Simulation summary

[r2SCAN ΔSCF on r2SCAN+rVV10 geometries] bare Co(0001), Co atom (in C10H8Co; bonded to 10 C, and to Co of the surface) of reacted CoCp2 (split into C10H8Co (on Co) and 2 × H (on Co)), coverage 1.19 per nm² (remark: not checked against measurements; other products may be lower; less sure for a transition metal in a compound): core-level Co 2p3/2 binding-energy shift (relative to Co bonded to 7 C in gaseous CoCp(CO)2, after adding the adsorbate-free surface's work function) = -2.03 eV, initial-state part of the Co 2p3/2 shift (relative to Co bonded to 7 C in gaseous CoCp(CO)2, after adding the adsorbate-free surface's work function) = 1.17 eV, final-state (screening) part of the Co 2p3/2 shift (relative to Co bonded to 7 C in gaseous CoCp(CO)2, after adding the adsorbate-free surface's work function) = -3.20 eV
[RPBE ΔSCF on r2SCAN+rVV10 geometries] adsorbate-free (111) surface of CoSi2 with Si/Co/Si as its top three atomic layers, surface Co atom (bonded to 7 Si, and to Zr of the adsorbate; 0.6 Å below the adsorbate-free surface's top heavy atom; one of 3 alike) beside intact adsorbed Zr(NMe2)4, at a coverage of 0.91/nm² (remark: its lab check passed, but had no case like this): EB(Co 2p3/2) − EB(substrate Co 2p3/2) = -0.16 eV